Computed values

lanthanum manganese cobalt germanide (LaMnCoGe$_{2}$) (I$\bar{4}$m2), (0 0 1) surface, terminated by a half-occupied layer of La, with Ge beneath | DFT (r2SCAN) | outer atoms move out from slab middle (La) -0.33 Å
CuIn3P2Te2 (P-4m2), (001) surface, ending in half a plane of Cu over Te | r2SCAN+rVV10 | outer atoms move out from slab middle (Cu) -1.35 Å
CdHgSeTe (R3m), point defect H$_{i}$ | hybrid DFT (HSE06) | transition level above valence band (+1/0) 0.40 eV | transition level below conduction band (+1/0) 0.00 eV
NbS$_{4}$Se$_{2}$Ta$_{2}$ (Cm) | r2SCAN+rVV10 | energy of formation -1.1 eV per atom
lanthanum indium oxide (La$_{3}$InO$_{6}$) (Cmc2$_{1}$), (1 1 0) surface, O-terminated, with La beneath, from the bulk band edges | DFT (r2SCAN) | electron affinity 1.9 eV
gold niobium vanadium sulfide (Au$_{2}$NbVS$_{4}$) (P$\bar{6}$m2), (10$\bar{1}$1) surface, terminated by a half-occupied layer of S, with Au, S and S beneath | DFT (r2SCAN) | work function 5.2 eV
double perovskite CaO$_{6}$Sr$_{2}$Te (0 1 0) surface, O-terminated, with O and SrO beneath | DFT (r2SCAN) | filled surface states above valence top 0.65 eV | empty surface states below conduction bottom 0.62 eV | tensile surface stress averaged over directions -0.6 N/m
calcium gallium nitride (CaGaN) (P4/nmm), neutral point defect V$_{Ga}$, in the gallium-rich limit | DFT (r2SCAN) | defect formation energy 2.7 eV